Computed values

disordered RuO2 adlayer on Ru(0001) with surface OH coverage of 3.8 per nm² (model of native RuOx on Ru), reaction O-H* + WF6 → O-WF5* + HF, 10 Pa gas pressure, 1.57 nm² cell by transition-state theory on optB88-vdW//r2SCAN+rVV10 (remark: r2SCAN+rVV10 missed its lab check on sticking probabilities; a lower path may exist; includes a rearrangement of the surface; its electronic state is in doubt; one patch of a glass that a learned potential made; with estimated vibrations) => Arrhenius activation energy for reaction from the adsorbed state (250 °C) 0.81 eV, log10 of the rate constant from the adsorbed state in s⁻¹ at 250 °C 5.5
c-Si, S–O defect pair (S(Si)–O(i)), charge +1, spin 1/2, about C1 symmetry, nucleus: Si with 3 Si at 2.31 to 2.32 Å, with the most spin by PBEsol on HSE06 geometries (remark: the isotropic part lacks core polarization) => A_iso(²⁹Si) -103 MHz, A_dip(²⁹Si) (A∥ = A_iso + 2A_dip) -36.3 MHz
m-HfO2, F–vacancy defect pair (F(O)–V(O)), charge 0, spin 1/2, on the O site with 4 Hf at a mean 2.20 Å and the O site with 3 Hf at a mean 2.08 Å, about C1 symmetry, nucleus: F with 3 Hf at 2.13 to 2.26 Å, part of the defect, 2.21 Å from the atom with the most spin by r2SCAN on HSE06 geometries (remark: in a test radical the isotropic part was over 25% off the all-electron value) => isotropic ¹⁹F hyperfine coupling constant 48.4 MHz, ¹⁹F axial hyperfine parameter (A∥ − a_iso)/2 22.2 MHz
amorphous InGaZnO4 generated with a cooling rate of 270 K/ps, O atom (bonded to 1 In and 2 Ga; to 2 In and 1 Ga without the defect; 2.70 Å from the defect) at interstitial H (charge -1; as a hydroxyl; nearest metals Zn at 2.4 Å, Ga at 2.4 Å, Ga at 2.8 Å, Ga at 3.4 Å and Ga at 3.6 Å) by r2SCAN (remark: such values missed their lab check; a learned potential made the glass; metals trap two of the electrons, and in HSE06 such forms are almost never as stable as charge +1; includes a lasting rearrangement of the glass) => ¹⁷O NMR quadrupolar coupling parameter C_Q 5.34 MHz, electric field gradient asymmetry parameter 0.20
tetragonal In in #139, body-centred tetragonal structure, in tension along [100], other stresses relaxed by PBEsol (remark: in r2SCAN the structure is unstable, or nearly so, even before it's strained; so low a stress is rough, and there may be a later peak; the structure may change to another form before the highest stress) => true tensile stress at 1.38% strain 0.13 GPa, true tensile stress at 1.75% strain 0.15 GPa, true tensile stress at 1.94% strain 0.14 GPa, true tensile stress at 2.1% strain 0.17 GPa
β-Si3N4(0001) surface with OH and NH densities of 6.0 and 6.0 nm⁻², respectively, reaction O-[C3H9Si]* + HfCl4 → O-HfCl3* + [C3H9Si]Cl at a full inhibitor layer of (dimethylamino)trimethylsilane (bound by SiMe3(NMe2) + H* → SiC3H9* + C2H7N; 2.0 per nm²), A = 1.50 nm² per cell by optB88-vdW//r2SCAN+rVV10 (remark: not checked against measurements; the slab has a lower form) => transition-state energy relative to the separated reactants 1.50 eV, barrier height measured from the adsorbed state 1.94 eV, reaction energy to the adsorbed products, relative to the separated reactants 0.39 eV, E(separated products) − E(separated reactants) 0.74 eV
clean alpha-phase Al2O3(0001) substrate after SiI4 adsorption, coverage 0.73 per nm², reacted: split into SiI3 (on Al and O) and I (on Al), 1 I-Si bond opened by ωB97M-V//r2SCAN+rVV10 (remark: not checked against measurements; other products may be lower) => energy of reactive adsorption from the gas phase, negative for exothermic adsorption -2.90 eV
methylated a-SiO2 (SiOCH model) with 2.8 Si-CH3 and 1.4 OH per nm², reaction O-[C3H9Si]* + SiH2(NEt2)2 → O-SiH2(NEt2)* + [C3H9Si]NEt2 (SiH2(NEt2)2 = bis(diethylamino)silane) at a full inhibitor layer of (dimethylamino)trimethylsilane (bound by SiMe3(NMe2) + H* → SiC3H9* + C2H7N; 0.7 per nm²), 10 Pa gas pressure, 1.45 nm² cell by transition-state theory on HSE06-D3(BJ)//r2SCAN+rVV10 (remark: not checked against measurements; an unconfirmed saddle; one patch of a glass that a learned potential made; the slab may have a lower form; with estimated vibrations) => log10 of the rate constant from the adsorbed state in s⁻¹ at 250 °C -8.0
gaseous CoS2⁺, quintet, rearranged, cation of: cobalt disulfide by ωB97X-D3(BJ) (remark: a ground state's spin is unsure) => shortest Co–S distance 2.225 Å, θ(S–Co–S) 53 °
second transition state in the aqueous oxidation of the Si-H bond of Si(SiH3)3-H (a cluster model of silicon) by H2O2, 3 further explicit waters, etchant at 1 mol/L, multistep oxidation; at this point: H-O forms, Si-H breaks and O-O breaks by ωB97M-V/SMD//B3LYP-D4 => Wiberg index of the scissile Si–H bond to the leaving group 0.71, central Si atomic charge (IAO) 0.34 e, IAO-derived partial atomic charge on the H being displaced -0.11 e
Ir(cyclo[C(CHCH3)CHCHCHCH]) adsorbed on Ir(111) by rev-vdW-DF2 => total net Bader charge summed over the adsorbate atoms 0.15 e, adsorption-induced work function change at a coverage of one adsorbate per 1.03 nm² -1.45 eV, highest harmonic wavenumber of the adsorbate 3158 1/cm
gas-phase reaction SeMe(OSiMe3) → SeMe + OSiMe3 by a collision-limit estimate on ωB97M-V//PBE0-D3(BJ) (remark: not checked against measurements) => log10(k∞,max/s⁻¹) at 200 °C -11.1, log10(k∞,max/s⁻¹) at 300 °C -5.9, log10(k∞,max/s⁻¹) at 400 °C -2.2
gas-phase DEA reaction RuHF3 + e⁻ → RuF3 + H⁻ by PBE0-D3(BJ)//ωB97X-D3(BJ) (remark: not checked against measurements; a ground state's spin is unsure) => thermochemical threshold at 0 K 1.55 eV
polar orthorhombic (Pca21) HfO2 with Zr on 50% of the cation sites, with the dopants filling adjacent cation planes in turn, normal to the polar phase's c axis, stress-free, Hf16Zr16O64 cell, uniform polarization reversal with oxygen crossing the cation planes, through Pbcm by PBEsol (remark: the same calculation in r2SCAN+rVV10 missed its lab check; real films switch at far lower fields) => intrinsic coercive field for forward switching, from the steepest slope of the energy path 16.1 MV/cm, E_c,int from the path's maximum slope, backward direction 16.1 MV/cm
hexagonal Nb3Te4 in #176, r²SCAN geometry by r2SCAN (remark: without dispersion, so weakly bound layers or chains may lie too far apart) => a-axis ρ₀λ figure of merit in the constant-mean-free-path approximation 390 ×10⁻¹⁶ Ω m², c-axis ρ₀λ figure of merit in the constant-mean-free-path approximation 17.2 ×10⁻¹⁶ Ω m², ρ×λ figure of merit (constant mean free path, from the isotropic average of the conductivity tensor) 47.5 ×10⁻¹⁶ Ω m²
hydrogen interstitial defect in a-In-Ga-O, In/Ga = 2/1, realization no. 1 of the 180-atom cell by r2SCAN (remark: a learned potential made the glass; not checked against measurements) => mean relative energy of all O-site configurations vs. the lowest-energy structure found, charge +1 0.97 eV, standard deviation of the energy over all O sites, charge +1 0.38 eV
clean Ru(0001), C atom (bonded to 3 H and N, and to Ru of the surface; one of 2 alike) of intact adsorbed Ta(NMe2)5, adsorbed at an areal density of 0.99/nm² by r2SCAN on r2SCAN+rVV10 geometries (remark: at best metastable, as a reacted form is lower) => ground-state Bader charge of C 0.29 e, Bader charge on core-ionised C, counting the hole's positive charge -0.79 e, change in adsorbate Bader electron population from the ground state to the core-hole state (overestimates electron transfer) 0.62, difference between the highest and lowest initial-state C 1s shifts of like atoms 0.20 eV
O-site Cl dopant in amorphous InGaZnO (In/Ga/Zn = 1/3/2), averaged over sites, Fermi level at E_C, chemical potentials from ½Cl2 and ½O2 by r2SCAN (remark: a learned potential made the glass; not checked against measurements) => defect formation energy E^f[X^q] for q = +1 2.15 eV
alpha-ThSi2-type LaSi2 by RPBE (remark: not checked against measurements) => specific Sharvin conductance, (001) plane 0.544 ×10¹⁵ S/m², specific Sharvin conductance, (100) plane 0.553 ×10¹⁵ S/m², specific Sharvin conductance, (110) plane 0.559 ×10¹⁵ S/m², specific Sharvin conductance, (101) plane 0.548 ×10¹⁵ S/m², specific Sharvin conductance, (111) plane 0.559 ×10¹⁵ S/m², mean ballistic G/A, averaged over all planes 0.556 ×10¹⁵ S/m²
hydroxylated hexagonal La2O3(0001), with 10.0 OH per nm², reaction O-H* + MoO2Cl2 → O-MoO2Cl* + HCl (first ligand exchange), 1.20 nm² cell by r2SCAN+rVV10 (remark: not checked against measurements) => E(separated products) − E(separated reactants) -1.41 eV, energy change from the separated reactants to the separated products, at the energetically preferred site found -1.69 eV, reaction energy to the adsorbed product state, referenced to the separated reactants, before desorption -1.71 eV, E_des (product) 0.30 eV
w-AlN, interstitial N (N(i)), charge -2, spin 1/2, about Cs symmetry, nucleus: Al with 4 N at 1.77 to 1.90 Å, 3.1 Å from the atom with the most spin by r2SCAN on HSE06 geometries (remark: this charge is never the stable one) => site spin magnetisation (Voronoi-cell integration) 0.006 electrons
one Cs atom on free-standing monolayer 1H-MoS2 with a vacancy of one Mo and three of its S neighbours (cut from the upper face), where it lands from above, in a periodic sheet of 77 atoms by HSE06+rVV10 on r2SCAN+rVV10 geometries => HOMO energy relative to the vacuum level on the atom's side -4.94 eV, LUMO energy relative to the vacuum level on the atom's side -3.99 eV
amorphous In-Ga-Zn-O (In:Ga:Zn = 2:1:1), O atom (bonded to 3 In and 1 Ga; 3.41 Å from the defect) at an O vacancy (charge +2; the missing O was bonded to 3 In and 1 Zn; nearest metals In at 2.2 Å, In at 2.2 Å, In at 2.4 Å, Zn at 2.9 Å and In at 3.6 Å) by LAK on r2SCAN geometries (remark: such values missed their lab check; a learned potential made the glass; includes a lasting rearrangement of the glass) => ¹⁷O NMR quadrupolar coupling parameter C_Q -2.50 MHz
wurtzite ZnO in #186, Cu–H defect pair (Cu(Zn)–H(i)), charge +1, spin 1/2, about Cs symmetry, nucleus: O with 1 Cu at 1.84 Å and 3 Zn at 1.98 to 2.02 Å, 1.84 Å from the atom with the most spin, mean of 2 alike by HSE06 => ¹⁷O HFC principal value A_ii (lowest in magnitude) -1.03 MHz, ¹⁷O principal hyperfine coupling constant (middle by magnitude) -1.30 MHz, ¹⁷O principal hyperfine coupling constant (largest in magnitude) -42.4 MHz, core-polarization contribution to the ¹⁷O isotropic hyperfine coupling constant 11.0 MHz